We ran a search for surface states (r2SCAN+rVV10) on Tl<sub>2</sub>HgSnSe<sub>4</sub> (I-42m) (remark: may differ on a face or cut of like energy; a narrow gap among heavy atoms, without spin-orbit coupling) and found that its calculated in-gap extent of unoccupied surface states below the bulk CBM is 0.00 eV, its calculated extension of filled surface states into the gap from the valence band edge is 0.00 eV and its calculated total extent of surface states into the band gap is 0.00 eV.

When BaLaCuTe<sub>3</sub> (Pnma) is calculated with a search for surface states (r2SCAN+rVV10) (remark: may differ on a face or cut of like energy), the calculated in-gap extent of unoccupied surface states below the bulk CBM is 0.00 eV, the calculated extension of filled surface states into the gap from the valence band edge is 0.37 eV and the calculated total extent of surface states into the band gap is 0.37 eV.